First-principles data

Compound	Space group	Theory	Result
Fe₄GaGe₃	R3	r²SCAN	saturation magnetisation μ_0M_s 0.86 T; spin polarization P at the Fermi energy -40 %
RhPt₉Al₂	P4/mmm	r²SCAN	saturation magnetisation μ_0M_s 0.15 T; spin polarization P at the Fermi energy -19 %
Na4ZnMnO6	C2	r²SCAN+U	saturation magnetisation μ_0M_s 0.45 T
PtRu₂(NH₃)₁₀Cl₁₀	C2/m	r²SCAN+rVV10	saturation magnetisation μ_0M_s 0.041 T